First-principles data

According to rVV10, Pb3CdSSe3 [Imm2] has a hole mass (harmonic mean over directions) of 0.235 m_e.
According to r²SCAN, PbSn5Te6 [C2/m] (remark: doubtful: the gap is so narrow that the bands may be inverted) has a hole mass (harmonic mean over directions) of 0.038 m_e.
At the rev-vdW-DF2 level, an isolated sheet of BiSbS2I2 [Pmn21] (2 ML) (remark: doubtful) shows a hole mass (harmonic mean over directions) of 1.355 m_e.
At the LDA level, YSc2Al2N5 [C2/m] shows a hole mass (harmonic mean over directions) of 0.458 m_e.
At the r2SCAN+D3(BJ) level, germanium disulfide [P42/nmc] (remark: doubtful) shows a hole mass (harmonic mean over directions) of 1.007 m_e and a Poisson's ratio (Hill average) of 0.303.
According to PBEsol+D3, SnGeSi4N8 [Pm] has a hole mass (harmonic mean over directions) of 1.278 m_e and an energy of mixing from GeSi2N4 and SnSi2N4 in the P21/m structure of 22.55 meV/atom.
According to MGGAC, Al5As4Bi [I-4] has a hole mass (harmonic mean over directions) of 0.343 m_e.
According to GGA-PBEsol, Tl2TiCl2Br4 [C2/m] has a hole mass (harmonic mean over directions) of 0.686 m_e.
At the r²SCAN level, Ca3STe2 [P63/mmc] shows a hole mass (harmonic mean over directions) of 0.390 m_e.
According to GGA-PBEsol, LiPb2Cl5 [P1] (remark: doubtful) has a hole mass (harmonic mean over directions) of 1.114 m_e.
According to LDA, SrGaAlSe4 [P4/nbm] has a hole mass (harmonic mean over directions) of 0.698 m_e.
According to LDA, SnAu2F8 [P-1] (remark: doubtful) has a hole mass (harmonic mean over directions) of 5.801 m_e.
According to TPSS, an isolated sheet of ScSCl [Pmmn] (1 monolayer) has a hole mass (harmonic mean over directions) of 0.451 m_e.
According to r²SCAN, RbHgTlCl6 [P312] (remark: doubtful) has a hole mass (harmonic mean over directions) of 4.056 m_e.
According to TASK, KNaAuAsO4 [I-4] has a hole mass (harmonic mean over directions) of 3.006 m_e.
According to r²SCAN, ordered Cs0.5Li0.5CuBr2 [I222] has a hole mass (harmonic mean over directions) of 1.751 m_e.
At the HSE level, RbK2Nb3O9 [P3m1] (remark: doubtful) shows a hole mass (harmonic mean over directions) of 1.669 m_e.
At the r2SCAN+rVV10 level, SnGeSe2S [P21] shows a hole mass (harmonic mean over directions) of 0.760 m_e and an energy of mixing from SnGeSe3 and SnGeS3 in the P21/c structure of 5.382 meV/atom.
At the r2SCAN+D3(BJ) level, Pt3PdS8 [R-3m] shows a hole mass (harmonic mean over directions) of 1.929 m_e.
At the HSE level, Li2SiTeSe2 [Cmc21] shows a hole mass (harmonic mean over directions) of 0.500 m_e.
At the SCAN+rVV10 level, Au3VSe4 [P-43m] shows a hole mass (harmonic mean over directions) of 0.343 m_e.
According to r²SCAN, Sc5Ga2N7 [C2/m] has a hole mass (harmonic mean over directions) of 0.443 m_e.
At the PBEsol+D3(BJ) level, ordered Cd0.6Zn0.4Se0.4Te0.6 [Imm2] shows a hole mass (harmonic mean over directions) of 0.132 m_e.
At the GGA-PBEsol level, CaMgMo2O8 [P422] (remark: doubtful) shows a hole mass (harmonic mean over directions) of 1.801 m_e.